Calculated properties

r2SCAN run on Al2 Bi2 Ga2 O9 [Pbam] finished: Ga 4p orbital occupancy per atom = 0.7, gallium 4p band centre (filled states only, valence band top at zero) = -3.69 eV, Al 3p orbital occupancy per atom = 0.7, aluminum 3p band centre (filled states only, valence band top at zero) = -3.17 eV, O 2p orbital occupancy per atom = 5.1, oxygen 2p band centre (filled states only, valence band top at zero) = -2.36 eV
r2SCAN run on Ta2RuPdSn2 [I-42d] finished: Sn 5s orbital occupancy per atom = 1.3, tin 5s band centre (filled states only, valence band top at zero) = -7.69 eV, Sn 5p orbital occupancy per atom = 3.0, tin 5p band centre (filled states only, valence band top at zero) = -2.72 eV
r2SCAN run on Mo4 Si3 W1 [I4/mcm] finished: W 5d orbital occupancy per atom = 5.1, occupied W 5d band center relative to the Fermi level = -3.51 eV, Mo 4d orbital occupancy per atom = 5.4, occupied Mo 4d band center relative to the Fermi level = -3.07 eV, Si 3p orbital occupancy per atom = 2.7, occupied Si 3p band center relative to the Fermi level = -4.59 eV
r2SCAN run on Au4 Mn1 Ti1 [P4/mmm] finished: Ti 3d orbital occupancy per atom = 2.9, occupied Ti 3d band center relative to the Fermi level = -2.05 eV, Mn 3d orbital occupancy per atom = 5.5, occupied Mn 3d band center relative to the Fermi level = -3.34 eV, Au 5d orbital occupancy per atom = 9.7, occupied Au 5d band center relative to the Fermi level = -4.96 eV
r2SCAN run on Al1 Nb2 Sb3 [P-4m2] finished: Nb 4d orbital occupancy per atom = 4.6, occupied Nb 4d band center relative to the Fermi level = -2.44 eV, Al 3p orbital occupancy per atom = 2.1, Sb 5s orbital occupancy per atom = 1.5, occupied Sb 5s band center relative to the Fermi level = -10.11 eV, Sb 5p orbital occupancy per atom = 3.3
r²SCAN+rVV10 run on In1 P3 Sr3 [Pnma] finished: In 5s orbital occupancy per atom = 1.1, indium 5s band centre (filled states only, valence band top at zero) = -6.31 eV, In 5p orbital occupancy per atom = 1.9, P 3p orbital occupancy per atom = 4.6, phosphorus 3p band centre (filled states only, valence band top at zero) = -1.54 eV
r2SCAN run on F1 O3 Ti1 Y1 [C2/m] finished: F 2p orbital occupancy per atom = 5.6, fluorine 2p band centre (filled states only, valence band top at zero) = -3.31 eV
r2SCAN run on Hf1 Nb1 Sn1 [I4/mmm] finished: Hf 5d orbital occupancy per atom = 3.1, occupied Hf 5d band center relative to the Fermi level = -1.87 eV, Nb 4d orbital occupancy per atom = 4.3, occupied Nb 4d band center relative to the Fermi level = -1.83 eV, Sn 5s orbital occupancy per atom = 1.2, occupied Sn 5s band center relative to the Fermi level = -8.25 eV
r²SCAN+U run on Mg30 O32 Ti1 V1 [P4/mmm] finished: Ti 3d orbital occupancy per atom = 2.7, titanium 3d band centre (filled states only, valence band top at zero) = -1.90 eV, V 3d orbital occupancy per atom = 3.6, vanadium 3d band centre (filled states only, valence band top at zero) = -2.11 eV, O 2p orbital occupancy per atom = 5.5, oxygen 2p band centre (filled states only, valence band top at zero) = -5.92 eV
r2SCAN run on Ag2 Au1 Cu1 [P4mm] finished: Cu 3d orbital occupancy per atom = 9.8, occupied Cu 3d band center relative to the Fermi level = -2.52 eV, Ag 4d orbital occupancy per atom = 9.9, occupied Ag 4d band center relative to the Fermi level = -4.83 eV, Au 5d orbital occupancy per atom = 9.8, occupied Au 5d band center relative to the Fermi level = -4.65 eV
r2SCAN run on Ir1 Se4 Y5 [I4/mmm] finished: Y 4d orbital occupancy per atom = 2.1, Ir 5d orbital occupancy per atom = 8.2, occupied Ir 5d band center relative to the Fermi level = -2.63 eV, Se 4p orbital occupancy per atom = 4.6, occupied Se 4p band center relative to the Fermi level = -4.83 eV
r2SCAN run on wurtzite-derived Zn3WN4 finished: Zn 3d orbital occupancy per atom = 10, zinc 3d band centre (filled states only, valence band top at zero) = -5.45 eV, W 5d orbital occupancy per atom = 3.6, tungsten 5d band centre (filled states only, valence band top at zero) = -3.87 eV, N 2p orbital occupancy per atom = 4.5, nitrogen 2p band centre (filled states only, valence band top at zero) = -2.91 eV